DFT results

[DFT (r2SCAN)] AlZnLa2 (space group #225): mean Bader basin volume (La) = 25.8 Å³, mean Bader basin volume (Zn) = 26.0 Å³, mean Bader basin volume (Al) = 31.8 Å³
[DFT (r2SCAN)] BiSn3Au4Sr2 (space group #115): mean Bader basin volume (Sr) = 20.8 Å³, mean Bader basin volume (Au) = 28.7 Å³, mean Bader basin volume (Sn) = 24.8 Å³, mean Bader basin volume (Bi) = 29.0 Å³
[r2SCAN+rVV10] AsI3F6 (space group #2): mean Bader basin volume (As) = 5.0 Å³, mean Bader basin volume (I) = 40.0 Å³, mean Bader basin volume (F) = 15.2 Å³
[DFT (r2SCAN)] Rh2La3 (space group #148): mean Bader basin volume (La) = 25.5 Å³, mean Bader basin volume (Rh) = 27.9 Å³
[DFT (r2SCAN)] Ba2ThPoO6 (space group R-3): mean Bader basin volume (Ba) = 24.6 Å³, mean Bader basin volume (Th) = 17.6 Å³, mean Bader basin volume (Po) = 15.6 Å³, mean Bader basin volume (O) = 15.7 Å³
[DFT (r2SCAN)] Ag5PS4Cl2 (space group #38): mean Bader basin volume (Ag) = 20.3 Å³, mean Bader basin volume (P) = 10.9 Å³, mean Bader basin volume (S) = 23.7 Å³, mean Bader basin volume (Cl) = 25.6 Å³
[DFT (r2SCAN)] Ga5NiCa (space group #123): mean Bader basin volume (Ca) = 12.3 Å³, mean Bader basin volume (Ni) = 14.5 Å³, mean Bader basin volume (Ga) = 18.8 Å³
[r2SCAN+rVV10] C3H3NO2S2 (space group #14): mean Bader basin volume (C) = 10.0 Å³, mean Bader basin volume (H) = 5.3 Å³, mean Bader basin volume (O) = 15.8 Å³, mean Bader basin volume (N) = 7.7 Å³, mean Bader basin volume (S) = 21.9 Å³
[DFT (r2SCAN)] Pt3SrSb2 (space group #12): mean Bader basin volume (Sr) = 18.4 Å³, mean Bader basin volume (Pt) = 23.0 Å³, mean Bader basin volume (Sb) = 21.2 Å³
[DFT (r2SCAN)] Zn4Fe3 (space group #139): mean Bader basin volume (Fe) = 12.5 Å³, mean Bader basin volume (Zn) = 13.2 Å³
[DFT (r2SCAN)] AgPdCaBa (space group #160): mean Bader basin volume (Ba) = 31.5 Å³, mean Bader basin volume (Ca) = 16.3 Å³, mean Bader basin volume (Pd) = 36.8 Å³, mean Bader basin volume (Ag) = 35.6 Å³
[DFT (r2SCAN)] Hf2Ni3Au (space group P4mm): mean Bader basin volume (Hf) = 12.9 Å³, mean Bader basin volume (Ni) = 14.6 Å³, mean Bader basin volume (Au) = 20.7 Å³
[DFT (r2SCAN)] Pt3Ni4 (space group #71): mean Bader basin volume (Ni) = 10.1 Å³, mean Bader basin volume (Pt) = 16.4 Å³
[DFT (r2SCAN)] Cd2PtBa (space group #63): mean Bader basin volume (Ba) = 27.4 Å³, mean Bader basin volume (Pt) = 27.2 Å³, mean Bader basin volume (Cd) = 25.0 Å³
[r2SCAN+rVV10] K2AgYbCl6 (space group R-3m): mean Bader basin volume (K) = 25.1 Å³, mean Bader basin volume (Ag) = 17.4 Å³, mean Bader basin volume (Yb) = 13.5 Å³, mean Bader basin volume (Cl) = 33.5 Å³
[DFT (r2SCAN)] ZnNb5B2 (space group #140): mean Bader basin volume (Nb) = 15.2 Å³, mean Bader basin volume (Zn) = 16.7 Å³, mean Bader basin volume (B) = 11.3 Å³
[DFT (r2SCAN)] Ag4SeO4I2 (space group #33): mean Bader basin volume (Ag) = 20.2 Å³, mean Bader basin volume (Se) = 8.4 Å³, mean Bader basin volume (I) = 35.9 Å³, mean Bader basin volume (O) = 14.8 Å³
[DFT (r2SCAN)] SnCrSeF2 (space group #123): mean Bader basin volume (Cr) = 10.3 Å³, mean Bader basin volume (Sn) = 24.5 Å³, mean Bader basin volume (Se) = 27.0 Å³, mean Bader basin volume (F) = 14.3 Å³
[DFT (r2SCAN)] Ca9B2C4Cl8 (space group #63): mean Bader basin volume (Ca) = 13.5 Å³, mean Bader basin volume (B) = 5.8 Å³, mean Bader basin volume (C) = 24.8 Å³, mean Bader basin volume (Cl) = 29.9 Å³
[DFT (r2SCAN)] ReBaO4F (space group #12): mean Bader basin volume (Ba) = 25.8 Å³, mean Bader basin volume (Re) = 11.3 Å³, mean Bader basin volume (O) = 18.7 Å³, mean Bader basin volume (F) = 17.1 Å³
[DFT (r2SCAN)] NpSiH (space group #63): mean Bader basin volume (Np) = 20.1 Å³, mean Bader basin volume (Si) = 20.2 Å³, mean Bader basin volume (H) = 6.0 Å³
[DFT (r2SCAN)] PbZn5Nd2 (space group #63): mean Bader basin volume (Nd) = 21.4 Å³, mean Bader basin volume (Zn) = 18.2 Å³, mean Bader basin volume (Pb) = 33.4 Å³
[r2SCAN+rVV10] C32H32CuN2O10 (space group #2): mean Bader basin volume (N) = 13.3 Å³, mean Bader basin volume (H) = 5.4 Å³, mean Bader basin volume (Cu) = 11.3 Å³, mean Bader basin volume (C) = 9.5 Å³, mean Bader basin volume (O) = 17.5 Å³
[r2SCAN+U] Sn2CeNaCl8 (space group #2): mean Bader basin volume (Na) = 10.1 Å³, mean Bader basin volume (Ce) = 20.6 Å³, mean Bader basin volume (Sn) = 24.2 Å³, mean Bader basin volume (Cl) = 35.0 Å³